Computed values

[rev-vdW-DF2] PbSnO3 in R-3c: onset energy of strong light absorption (abs. coeff. 10/μm) = 3.077 eV, optical reflectance for 589 nm light = 22.67 %, real part of the complex refractive index at 589 nm = 2.818, extinction coefficient k at 589 nm = 0.006, real part of the complex refractive index at 193 nm = 1.959, extinction coefficient k at 193 nm = 1.856
[HSE06+D3(BJ)] C10H24P2O4 in C2/m, under uniaxial strain of +2% in the [001] direction, other dimensions fixed: CBM effective mass = 1.88 mₑ
[r²SCAN] Al2Co3NiPtTi3 in Cm, -3.6% strain applied along the [010] axis: unit cell dimension a = 13.04 Å, unit cell dimension b = 4.043 Å, c-axis length = 5.232 Å, ρ = 7.943 g cm⁻³, mean distance to the closest neighbouring atom = 2.497 Å, shortest Pt–neighbor distance in the first coordination shell = 2.564 Å
[PBEsol+DMFT] Au2PdY4Zn in R-3m: largest paramagnetic-state d-shell local moment at long times = 0.021 μ_B, maximum equal-time d-shell moment = 0.729 μ_B, mass enhancement m*/m = 1.001
[PET-MAD-S 1.6 (machine-learned potential)] BaLaPt in P4/nmm: Voigt–Reuss–Hill shear modulus = 9.73 GPa, VRH-averaged elastic modulus E = 26.91 GPa, elastic tensor component C11 = 53.15 GPa, elastic tensor component C12 = 22.81 GPa, elastic tensor component C13 = 34.71 GPa, elastic tensor component C33 = 60.25 GPa
[TPSSh] As2BaNa4 in R-3m: calculated electronic band gap = 1.14 eV
[r2SCAN+rVV10] HfPt2S8Sn in P2/m, +2% equibiaxial strain in (001), other strain components zero: mean distance to the closest neighbouring atom = 2.485 Å, shortest Hf–neighbor distance in the first coordination shell = 2.547 Å, maximum first-shell bond length around hafnium = 2.585 Å
[MACE-MPA-0 (machine-learned potential)] Mn3FeZn12 in Im-3m: Voigt–Reuss–Hill shear modulus = 45.66 GPa, VRH-averaged elastic modulus E = 118.0 GPa, elastic tensor component C11 = 128.5 GPa, elastic tensor component C12 = 77.53 GPa, elastic tensor component C44 = 67.43 GPa, νH = 0.292